Calculated properties

* NbPtSe<sub>2</sub>Te<sub>2</sub> (space group P2/m, monoclinic): PBE+D3(BJ) mean Nb-site bond distance (CN = 6) 2.664 Å